When the (101) surface plane of LiFe2Ga4 in P4/mmm is calculated with r2SCAN, the workfunction is 3.8 eV.
When Nd3Tb3CrBiTe in P-6 (non-spin-polarized) is calculated with r2SCAN, the ρ is 8.16 g cm⁻³ and the density of states at the Fermi level is 0.793 per eV per atom.
When BaAlSn3 in C2/m is calculated with r2SCAN, the volume per atom is 31 A^3/atom.
When the (100) surface plane of PaNiSn in F-43m is calculated with r2SCAN, the surface energy is 1.4 J m-2.
We ran r2SCAN on the (11-22) surface plane of Ti2CuZn3 in P63/mmc and found that its workfunction is 4.2 eV.
When Al3CO2 in P1 is calculated with r²SCAN+rVV10, the volume per atom is 10 A^3/atom.
When Y3RuSb4 in R-3m (no spin) is calculated with r²SCAN+rVV10, the computed energy gap is 0.0 eV.
When Ni2Mn3O8 in P-1 is calculated with r2SCAN, the bulk modulus B is 182 GPa.